First-principles data

Within r²SCAN+rVV10, ZrMo2O7 in No. 52 is found to have a cell volume per atom of 11.8 Å3/atom.
Within r2SCAN, BaLa5Ga3 in P21/m is found to have a cell volume per atom of 32.1 Å3/atom.
Within r2SCAN, Mn2Ni3Si3 in No. 63 (ISPIN = 1) is found to have a cell volume per atom of 10.9 Å3/atom.
Ba4Au2BiSb in No. 123 was studied in r²SCAN+rVV10, where its cell volume per atom equals 35.0 Å3/atom.